## Cu2InAlSe4 (I-42m), Tl substituting for In, 1 in 4
r²SCAN results
substitution energy E_sub: 1.07 eV

## CuHf4P (P4/mcc), Pd_Cu defect, 1 out of 4
r²SCAN results
substitution energy E_sub: -1.00 eV

## Mo2Zn3O9 (P2_1/m), Ag_Mo defect (site 2 of 2), 1 out of 4
r2SCAN+rVV10 results
remark: doubtful: it includes the strain energy of another functional's geometry
substitution energy E_sub: 13.78 eV

## cubic MgO2, Au_Mg defect, 1 out of 16
WC results
remark: doubtful: it includes the strain energy of another functional's geometry
substitution energy E_sub: 7.60 eV

## RuYKH6 (F-43m), Ba_K defect, 1 out of 8
HSE06 results
remark: doubtful: it includes the strain energy of another functional's geometry
substitution energy E_sub: 0.08 eV

## ZrFeMnSi2 (I-4m2), Ti_Zr defect, 1 out of 5
PBEsol results
substitution energy E_sub: 1.05 eV

## LaYAl2 (Fm-3m), Zn substituting for Al, 1 in 16
PBEsol results
substitution energy E_sub: 0.18 eV

## Nb2AlC MAX phase (P63/mmc), Cr substituting for Al, 1 in 8
PBEsol results
remark: doubtful
substitution energy E_sub: 2.23 eV

## wurtz-stannite CdAg2SiS4, O_S defect (site 1 of 3), 1 out of 16
r²SCAN results
substitution energy E_sub: -1.57 eV

## ordered Mg0.75Hg0.25Se (P-43m), S_Se defect, 1 out of 16
PBEsol results
substitution energy E_sub: -0.29 eV

## CuH6N2Br (C2/c), Zn_Cu defect, 1 out of 4
r2SCAN+rVV10 results
substitution energy E_sub: 1.27 eV

## angelellite (Fe4As2O11) (P-1), Sn substituting for Fe (site 2 of 2), 1 in 8
TM results
remark: not the ground state; doubtful: it includes the strain energy of another functional's geometry
substitution energy E_sub: -1.42 eV